DFT results

We ran DFT (PBEsol) on tungsten at the Σ5 (210)[001] symmetric tilt grain boundary in fcc iridium (A = 0.83 nm² per solute) (remark: only its sign in r2SCAN was checked against measurements; the fracture surfaces are metastable) and found that its solute-induced change in the work of separation per solute atom in the Rice-Wang model, lowest-energy site on either fracture surface (negative = embrittling) is -0.12 eV.